Calculated properties

HSE06 predicts that Sb2TeBr (space group R-3m) has a calculated E_g of 0.30 eV.

r²SCAN predicts that Ti3Sn2O10 (space group Cmm2) has a calculated E_g of 2.20 eV.

HSE06 gives lanthanum magnesium manganese oxide (La2MgMnO6) (space group R-3) a calculated E_g of 4.17 eV.

HSE06 predicts that copper gallium tin sulfide (CuGaSnS4) (space group I-4) has a calculated E_g of 2.12 eV.

HSE06 gives Ga4SnS7 (space group Pmn21) a calculated E_g of 3.39 eV. Measurements on Ga4SnS7 (monoclinic, Pc) find a band gap of 3.1 eV.

r²SCAN predicts that the Ag-Au compound Ag3Au5 (space group Cmmm) has a calculated E_g of 0.00 eV.

HSE06 gives rubidium calcium arsenide (RbCaAs) (space group P4/nmm) a calculated E_g of 2.11 eV.

HSE06 predicts that cesium sodium sulfide (CsNaS) (space group P4/nmm) has a calculated E_g of 3.49 eV.